Simulation summary

formula & space group & system & theory & remark & ZPE-uncorrected E_bind(B_i–vacancy) with attraction taken as positive [eV] & ZPE-corrected binding energy of interstitial boron to the vacancy (positive for attraction) [eV] \\
\hline
Al1 Ti1 & P4/mmm, tetragonal & boron trapped by the aluminum vacancy, B adjacent to 8 Ti and 4 Al & r2SCAN meta-GGA & not checked against measurements; run without spin, though r2SCAN would give the crystal moments & 1.36 & 1.45 \\